We ran PBE on TaVCrC (P$\bar{3}$m1) (at 3 GPa) and found that its DOS within ~0.2 eV of E$_F$ is 0.682 states/eV per atom. When RbSbP2 (Fd-3m) is calculated with PBE, the enthalpy of formation is 0.49 eV per atom.